Q: What does scalar-relativistic r²SCAN give for an isolated Sc⁰–Y⁰ atom pair (lowest electronic state found, classical scattering by the repulsive part of the potential, Y striking Sc at rest, by laboratory energy) (remark: not checked against measurements)?
A: The nuclear stopping cross section (at 298 eV) is 549 eV Å², the nuclear stopping cross section (at 893 eV) is 999 eV Å², the nuclear stopping cross section (at 2978 eV) is 1720 eV Å² and the nuclear stopping cross section (at 8933 eV) is 2490 eV Å².